PBEsol run on tin tungstate (SnWO4) [I41md, tetragonal], (110) surface plane, slab thickness = 9.5 Å (remark: doubtful: the cell isn't fully relaxed) finished: computed minimum direct band gap = 1.956 eV; vs observed: bulk SnWO4 (β, P213): band gap = 2.7 eV (approximate)
PBE+D3 run on SnBiSbTe4, neutral bismuth-on-antimony antisite defect in a sheet, 28-atom simulation cell (remark: doubtful) finished: E_vac − E_CBM = 4.14 eV
revPBE run on ordered Ta0.5Nb0.5Al3 [C2/m, monoclinic], mercury dopant on an aluminum site (next to 8 Al, 1 Nb and 3 Ta), 1 in every 18 substituted finished: density of electronic states g(E) within roughly 0.4 eV on either side of the Fermi level = 0.218 states/eV per atom
r2SCAN run on ordered W0.5Mo0.5O3 [Amm2, orthorhombic], sheet, 2-layer slab (remark: doubtful) finished: electron work function = 8.03 eV
r2SCAN run on β-tin nitride [P63/m, hexagonal], germanium dopant on a nitrogen site (site 1 of 2), 1 in every 16 substituted (remark: doubtful) finished: cell spin magnetic moment = 0.333 μ_B, largest atomic spin magnetic moment = 0.023 μ_B
PBEsol run on (100) rutile titanium dioxide surface [P42/mnm, tetragonal], slab thickness = 9.2 Å finished: E_vac − E_CBM = 5.26 eV; vs observed: TiO2 (rutile, P42/mnm): electron affinity = 4 eV (single crystal, derived from Au barrier height, assuming effective mass 9 m0, Au Schottky barrier)
PBE run on (010) VGeO4 surface [Cmmm, orthorhombic], slab thickness = 6.4 Å finished: largest atomic spin magnetic moment = 1.021 μ_B
PET-OMat-S (machine-learned potential) run on FeCoNi [I4mm, tetragonal] finished: lowest ω_opt(Γ) (< 0 if imaginary) = 146.1 cm-1
LDA run on (100) ordered MoAs0.5P0.5 surface [Pmn21, orthorhombic], slab thickness = 8.3 Å finished: computed E_gap = 0.00 eV
vdW-DF-cx run on thorite (thorium silicate), (110) surface plane, slab thickness = 12.6 Å (remark: doubtful: it includes the strain energy of another functional's geometry) finished: surface formation energy = 1.34 J/m²
PBEsol run on Li4Cl3Br [C2/m] finished: V/N = 17.1 Å³/atom
WC run on AuCuSn8 [C222, orthorhombic] finished: density of electronic states g(E) within roughly 0.2 eV on either side of the Fermi level = 0.447 states/eV per atom